1. PdAuF6 [P21/c]: DFT (r2SCAN) 11 component of the elastic stiffness tensor in Voigt notation 55.5 GPa, 12 component of the elastic stiffness tensor in Voigt notation 34.1 GPa, 13 component of the elastic stiffness tensor in Voigt notation 9.4 GPa, 22 component of the elastic stiffness tensor in Voigt notation 58.4 GPa, 23 component of the elastic stiffness tensor in Voigt notation 9.3 GPa, 33 component of the elastic stiffness tensor in Voigt notation 60.5 GPa
2. MnRhS4 [#14]: DFT (r2SCAN) 11 component of the elastic stiffness tensor in Voigt notation 391 GPa, 12 component of the elastic stiffness tensor in Voigt notation 52.6 GPa, 13 component of the elastic stiffness tensor in Voigt notation 48.5 GPa, 22 component of the elastic stiffness tensor in Voigt notation 388 GPa, 23 component of the elastic stiffness tensor in Voigt notation 43.9 GPa, 33 component of the elastic stiffness tensor in Voigt notation 389 GPa
3. ZnGaAlTe3Se [P1]: r2SCAN+rVV10 11 component of the elastic stiffness tensor in Voigt notation 58.9 GPa, 12 component of the elastic stiffness tensor in Voigt notation 27.5 GPa, 13 component of the elastic stiffness tensor in Voigt notation 30.7 GPa, 22 component of the elastic stiffness tensor in Voigt notation 57.1 GPa, 23 component of the elastic stiffness tensor in Voigt notation 30.5 GPa, 33 component of the elastic stiffness tensor in Voigt notation 60.6 GPa
4. Nb3Ru4Zn [I4/mmm]: DFT (r2SCAN) 11 component of the elastic stiffness tensor in Voigt notation 385 GPa, 12 component of the elastic stiffness tensor in Voigt notation 168 GPa, 13 component of the elastic stiffness tensor in Voigt notation 179 GPa, 33 component of the elastic stiffness tensor in Voigt notation 380 GPa, 44 component of the elastic stiffness tensor in Voigt notation 104 GPa, 66 component of the elastic stiffness tensor in Voigt notation 73.2 GPa
5. SrCa2Zn6 [#191]: DFT (r2SCAN) 11 component of the elastic stiffness tensor in Voigt notation 81.4 GPa, 12 component of the elastic stiffness tensor in Voigt notation 41.7 GPa, 13 component of the elastic stiffness tensor in Voigt notation 31.0 GPa, 33 component of the elastic stiffness tensor in Voigt notation 44.8 GPa, 44 component of the elastic stiffness tensor in Voigt notation 23.2 GPa
6. Mg3ZnGa3Ge2 [#189]: DFT (r2SCAN) 11 component of the elastic stiffness tensor in Voigt notation 96.3 GPa, 12 component of the elastic stiffness tensor in Voigt notation 58.0 GPa, 13 component of the elastic stiffness tensor in Voigt notation 36.8 GPa, 33 component of the elastic stiffness tensor in Voigt notation 131 GPa, 44 component of the elastic stiffness tensor in Voigt notation 11.4 GPa
7. CaSnF6 [R-3]: DFT (r2SCAN) 15 component of the elastic stiffness tensor in Voigt notation -3.8 GPa
8. ZnCrF6 [#148]: r2SCAN+U 15 component of the elastic stiffness tensor in Voigt notation -4.0 GPa
9. Y3IrPd2 [Cmmm]: DFT (r2SCAN) 44 component of the elastic stiffness tensor in Voigt notation 37.2 GPa, 55 component of the elastic stiffness tensor in Voigt notation 37.1 GPa, 66 component of the elastic stiffness tensor in Voigt notation 36.8 GPa
10. BiAlCl6 [#14]: r2SCAN+rVV10 44 component of the elastic stiffness tensor in Voigt notation 7.4 GPa, 55 component of the elastic stiffness tensor in Voigt notation 8.5 GPa, 66 component of the elastic stiffness tensor in Voigt notation 9.5 GPa, 15 component of the elastic stiffness tensor in Voigt notation 6.2 GPa, 25 component of the elastic stiffness tensor in Voigt notation 4.9 GPa, 35 component of the elastic stiffness tensor in Voigt notation 4.5 GPa
11. V4W5Mo2 [#12]: DFT (r2SCAN) 46 component of the elastic stiffness tensor in Voigt notation -24.2 GPa
12. La4SiAsS2 [P2/m]: r2SCAN+rVV10 44 component of the elastic stiffness tensor in Voigt notation 59.1 GPa, 55 component of the elastic stiffness tensor in Voigt notation 57.7 GPa, 66 component of the elastic stiffness tensor in Voigt notation 44.7 GPa, 15 component of the elastic stiffness tensor in Voigt notation -22.4 GPa, 25 component of the elastic stiffness tensor in Voigt notation 19.6 GPa, 35 component of the elastic stiffness tensor in Voigt notation 0.1 GPa
13. Nb4ZnInC2 [#187]: DFT (r2SCAN) 11 component of the elastic stiffness tensor in Voigt notation 320 GPa, 12 component of the elastic stiffness tensor in Voigt notation 91.3 GPa, 13 component of the elastic stiffness tensor in Voigt notation 109 GPa, 33 component of the elastic stiffness tensor in Voigt notation 265 GPa, 44 component of the elastic stiffness tensor in Voigt notation 104 GPa
14. CaMn2Al10 [#63]: DFT (r2SCAN) 44 component of the elastic stiffness tensor in Voigt notation 59.2 GPa, 55 component of the elastic stiffness tensor in Voigt notation 50.9 GPa, 66 component of the elastic stiffness tensor in Voigt notation 52.2 GPa
15. C5H6CoO4 [#13]: r2SCAN+rVV10 46 component of the elastic stiffness tensor in Voigt notation 3.7 GPa
16. Fe2Ni2Cu [#12]: DFT (r2SCAN) 44 component of the elastic stiffness tensor in Voigt notation 117 GPa, 55 component of the elastic stiffness tensor in Voigt notation 57.6 GPa, 66 component of the elastic stiffness tensor in Voigt notation 112 GPa, 15 component of the elastic stiffness tensor in Voigt notation 56.6 GPa, 25 component of the elastic stiffness tensor in Voigt notation -4.3 GPa, 35 component of the elastic stiffness tensor in Voigt notation -38.4 GPa
17. ReN2 [#14]: DFT (r2SCAN) 44 component of the elastic stiffness tensor in Voigt notation 263 GPa, 55 component of the elastic stiffness tensor in Voigt notation 300 GPa, 66 component of the elastic stiffness tensor in Voigt notation 277 GPa, 15 component of the elastic stiffness tensor in Voigt notation 42.9 GPa, 25 component of the elastic stiffness tensor in Voigt notation 25.8 GPa, 35 component of the elastic stiffness tensor in Voigt notation 22.1 GPa
18. BiCoRhO6 [#149]: r2SCAN+U 11 component of the elastic stiffness tensor in Voigt notation 274 GPa, 12 component of the elastic stiffness tensor in Voigt notation 103 GPa, 13 component of the elastic stiffness tensor in Voigt notation 75.3 GPa, 33 component of the elastic stiffness tensor in Voigt notation 130 GPa, 44 component of the elastic stiffness tensor in Voigt notation 91.6 GPa, 15 component of the elastic stiffness tensor in Voigt notation 10.9 GPa
19. C9H9N3O4 [#2]: r2SCAN+rVV10 11 component of the elastic stiffness tensor in Voigt notation 19.4 GPa, 12 component of the elastic stiffness tensor in Voigt notation 8.5 GPa, 13 component of the elastic stiffness tensor in Voigt notation 8.4 GPa, 22 component of the elastic stiffness tensor in Voigt notation 32.8 GPa, 23 component of the elastic stiffness tensor in Voigt notation 16.2 GPa, 33 component of the elastic stiffness tensor in Voigt notation 36.8 GPa
20. Sr2Pd3CuGe4 [#115]: DFT (r2SCAN) 11 component of the elastic stiffness tensor in Voigt notation 142 GPa, 12 component of the elastic stiffness tensor in Voigt notation 48.2 GPa, 13 component of the elastic stiffness tensor in Voigt notation 77.0 GPa, 33 component of the elastic stiffness tensor in Voigt notation 124 GPa, 44 component of the elastic stiffness tensor in Voigt notation 36.5 GPa, 66 component of the elastic stiffness tensor in Voigt notation 21.2 GPa
21. BaAg(SeO4)2 [#2]: DFT (r2SCAN) 45 component of the elastic stiffness tensor in Voigt notation 1.0 GPa, 46 component of the elastic stiffness tensor in Voigt notation -1.8 GPa, 56 component of the elastic stiffness tensor in Voigt notation -11.9 GPa
22. Y8Te [#189]: DFT (r2SCAN) 11 component of the elastic stiffness tensor in Voigt notation 76.1 GPa, 12 component of the elastic stiffness tensor in Voigt notation 30.6 GPa, 13 component of the elastic stiffness tensor in Voigt notation 26.4 GPa, 33 component of the elastic stiffness tensor in Voigt notation 82.0 GPa, 44 component of the elastic stiffness tensor in Voigt notation 34.7 GPa
23. CeAgGe [#186]: DFT (r2SCAN) 11 component of the elastic stiffness tensor in Voigt notation 154 GPa, 12 component of the elastic stiffness tensor in Voigt notation 59.3 GPa, 13 component of the elastic stiffness tensor in Voigt notation 46.7 GPa, 33 component of the elastic stiffness tensor in Voigt notation 83.5 GPa, 44 component of the elastic stiffness tensor in Voigt notation 47.9 GPa
24. MgFeO3 [R-3]: r2SCAN+U 15 component of the elastic stiffness tensor in Voigt notation 5.2 GPa